C at the [1-210](10-12) STGB in hcp Ru (tilt axis [1-210], boundary plane (10-12)), one solute atom per 0.69 nm²
functional: DFT (r2SCAN)
remark: not checked against measurements
ΔE_seg,FS of an interstitial solute from bulk Ru, no solute repositioning after cleavage (negative if bound): -1.20 eV